DFT results

At the r2SCAN+rVV10 level, the band of the bend of CH bonded to two C and Hf (mixed with the C-C stretch of CH bonded to two C and Hf; the highest in wavenumber of 6 such; 4 modes per cell) at the reacting site before the step O-Hf(C5H5)2Cl* + H2O → O-Hf(C5H5)2(OH)* + HCl (earlier: HfCp2Cl2 binds at O-H and loses Cl as HCl) on SiO2(101) (α-cristobalite, 4.9 single silanols/nm²) (1.6 nm² cell) (remark: not checked against measurements) shows an out-of-plane IR intensity per cell of 3.3 km/mol. According to GGA-PBEsol, the band of the C-C stretch of CH bonded to two C and Co (mixed with the bend of CH bonded to two C and Co; the higher in wavenumber of 2 such; 2 modes per cell) at the reacting site after the step CoCp(CO)2 → Co(C5H5)(CO)* + CO* on bare Ir(111) (1.0 nm² cell) (remark: not checked against measurements; the product may have lower forms) has an out-of-plane IR intensity per cell of 0.3 km/mol. At the r2SCAN+rVV10 level, the band of the antisymmetric C-H stretch of CH3 bonded to Si (6 modes per cell) at the reacting site after the step Si-H* + SiMe3(NMe2) → Si-SiMe3* + HNMe2 on 2×1-reconstructed (100) face of silicon with one hydrogen atom chemisorbed on every dimer atom (1.2 nm² cell) (remark: not checked against measurements; the product may have lower forms) shows an out-of-plane IR intensity per cell of 16 km/mol. At the GGA-PBEsol level, the band of the bend of NH bonded to two Si (the lower in wavenumber of 2 such; one mode per cell) at the reacting site before the step N-HfCl(NH2)2* + NH3 → N-Hf(NH2)3* + HCl (earlier: HfCl4 binds at N-H and loses Cl as HCl, then NH3 replaces the grafted group's Cl with NH2, releasing HCl (twice)) on NH2/NH-terminated β-Si3N4(0001) (6.0 NH2 nm⁻², 6.0 NH nm⁻²) (1.5 nm² cell) (remark: not checked against measurements; less sure, as it couples to atoms that were held) shows an out-of-plane IR intensity per cell of 3.6 km/mol. According to HSE06-D3(BJ), the band of the antisymmetric Mo-F stretch of F bonded to Mo (one mode per cell) at the reacting site after the step MoF6 → MoF5* + F* on bare α-Al2O3(0001) (1.4 nm² cell) (remark: not checked against measurements; the product may have lower forms; less sure, as it couples to atoms that were held) has an out-of-plane IR intensity per cell of 0.1 km/mol. According to GGA-PBEsol, the band of the bend of OH bonded to Ga and In (the higher in wavenumber of 2 such; one mode per cell) at the reacting site after the step O-GaMe2* + H2O → O-GaMe(OH)* + CH4 (earlier: GaMe3 binds at O-H and loses Me as CH4) on amorphous InGaZnO4 with 6.9 OH/nm² (1.2 nm² cell) (remark: not checked against measurements; one small patch, and a learned potential made the glass; the product may have lower forms; rough, from few k-points) has a per-cell infrared absorption intensity summed over x and y in the surface plane of 150 km/mol. According to rev-vdW-DF2, the band of the Mo-Cl stretch of Cl bonded to Mo (one mode per cell) at the reacting site after the step MoO2Cl2 → MoO2Cl* + Cl* on bare bixbyite In2O3(111) (1.8 nm² cell) (remark: not checked against measurements; other bonds also changed, which the equation doesn't show; the product may have lower forms) has an out-of-plane IR intensity per cell of 64 km/mol. At the rev-vdW-DF2 level, the band of the C-C stretch of CH bonded to two C, Pt and Ru (mixed with the bend of CH bonded to two C, Pt and Ru; C-C stretch of C bonded to three C and Pt; the higher in wavenumber of 2 such; one mode per cell) at the reacting site after the step Pt(MeCp)Me3 → C9H15Pt* + H* (Pt(MeCp)Me3 dissociates at a C-H bond of the ring's methyl) on clean Ru(0001) (1.0 nm² cell) (remark: not checked against measurements; the product may have lower forms) shows an out-of-plane IR intensity per cell of 2.3 km/mol. According to GGA-PBEsol, the band of the symmetric Si-C stretch of CH3 bonded to Si (one mode per cell) at the reacting site after the step SiMe2(NMe2)2 → SiMe2(NMe2)* + NMe2* on clean monoclinic HfO2(-111) surface (1.3 nm² cell) (remark: not checked against measurements; the product may have lower forms) has an out-of-plane IR intensity per cell of 1.0 km/mol. According to GGA-PBEsol, the band of the antisymmetric Ga-N stretch of N bonded to three Ga and Mo (mixed with the Ga-N stretch of N bonded to three Ga and Mo; the 2nd highest in wavenumber of 3 such; one mode per cell) at the reacting site after the step MoO2Cl2 → MoO2Cl* + Cl* on uncovered GaN(10-10) (1.0 nm² cell) (remark: not checked against measurements; the product may have lower forms) has an out-of-plane IR intensity per cell of 17 km/mol. According to r2SCAN+rVV10, the band of the Al-Cl stretch of Cl bonded to Al and Mo (the higher in wavenumber of 2 such; 2 modes per cell) at the reacting site after the step MoCl4* → MoCl3* + Cl* (earlier: MoCl5 dissociates at its bond to Cl) on clean Al(111) (1.1 nm² cell) (remark: not checked against measurements; the product may have lower forms) has an out-of-plane IR intensity per cell of 23 km/mol. At the GGA-PBEsol level, the band of the torsion of CH3 bonded to N (4 modes per cell) at the reacting site after the step Hf(NEtMe)4 → Hf(NEtMe)3* + NEtMe* on bare buckled-dimer Ge(100)-p(2×2) surface (1.3 nm² cell) (remark: not checked against measurements; another conformer than in r2SCAN+rVV10; the product may have lower forms) shows an out-of-plane IR intensity per cell of 1.6 km/mol. According to GGA-PBEsol, the band of the umbrella of CH3 bonded to Zn (one mode per cell) at the reacting site after the step Zn(CH3)2(g) + H* → ZnCH3* + CH4(g) (at a surface P atom; with one H on each dimer) on H-covered In0.5Ga0.5P(001)-2×2 (1.3 nm² cell) (remark: not checked against measurements; the product may have lower forms) has an out-of-plane IR intensity per cell of 0.3 km/mol. At the r2SCAN+rVV10 level, the band of the C-H stretch of CH bonded to three Si (2 modes per cell) at the reacting site before the step H* + H* → H2(g) (at two neighbouring atoms of a step's edge (C-H and C-H); with very narrow terraces) on bilayer-stepped 4H-SiC(0001) surface covered with adsorbed hydrogen (2.6 nm² cell) (remark: not checked against measurements) shows an out-of-plane IR intensity per cell of 0.0 km/mol.